Within PBEsol+SOC, S substituting for Si (S_Si) (site 2 of 2) in beta-FeSi₂ (1 out of 16) (remark: doubtful: the moment doesn't fit the electron count, so bands are partly filled on this k-mesh) is found to have a net spin magnetization integrated over the cell of 1.406 Bohr magnetons, a maximum local spin moment of 0.356 Bohr magnetons and a max. abs. orbital moment on a single atom of 0.008 Bohr magnetons.
Within DFT-PBEsol, a neutral Ta vacancy in LiSr3TaO6 in R-3c (44-atom cell) is found to have a net spin magnetization integrated over the cell of 5 Bohr magnetons and a maximum local spin moment of 0.517 Bohr magnetons.
Ta substituting for Ti (Ta_Ti) in Hf₂TiSiC₄ in P3m1, trigonal (1 out of 4) was studied in BLYP (remark: doubtful), where its net spin magnetization integrated over the cell equals 0.001 Bohr magnetons and its maximum local spin moment equals 0.001 Bohr magnetons.
A neutral Zn vacancy (V_Zn) (site 4 of 5) in ordered Mg₀.₃₇₅Zn₀.₆₂₅O in R3m, rhombohedral (supercell of 48 atoms) was studied in WC (remark: doubtful: the moment doesn't fit the electron count, so bands are partly filled on this k-mesh), where its net spin magnetization integrated over the cell equals 1.831 Bohr magnetons and its maximum local spin moment equals 0.388 Bohr magnetons.
Within r2SCAN+D3(BJ), Mg substituting for Sn (Mg_Sn) in L12 Pd₃Sn (1 out of 8) (remark: doubtful) is found to have a net spin magnetization integrated over the cell of 0.351 Bohr magnetons and a maximum local spin moment of 0.017 Bohr magnetons.
Within DFT-r2SCAN, a neutral Cs vacancy (V_Cs) (6-fold site) in Cs₃AgF₄ in Immm, orthorhombic (supercell of 32 atoms) is found to have a net spin magnetization integrated over the cell of 1 Bohr magnetons and a maximum local spin moment of 0.195 Bohr magnetons.
Within DFT (LDA), Hf substituting for K (Hf_K) in KNbO₃ in Pm, monoclinic (1 out of 6) (remark: doubtful) is found to have a net spin magnetization integrated over the cell of 0.223 Bohr magnetons and a maximum local spin moment of 0.038 Bohr magnetons.
Pb substituting for Al in ZnCrAlS4 in Imma (1 in 4) was studied in DFT (LDA), where its net spin magnetization integrated over the cell equals 11.05 Bohr magnetons and its maximum local spin moment equals 2.727 Bohr magnetons.